When CdZnNI in R3m (keeping the MgZnNI lattice) is calculated with PBE, the mean density of states in a window of roughly ±0.2 eV centred on E_F is 0.122 states/eV per atom.
We ran LDA on CsNbS3 in Pm-3m and found that its mean density of states in a window of roughly ±0.2 eV centred on E_F is 0.389 states/eV per atom.